- Cs2K2CdP2 in No. 166, element: K: r²SCAN+rVV10, harmonic r2SCAN+vdW rms vibrational amplitude of K per Cartesian direction at 298 K 0.191 angstrom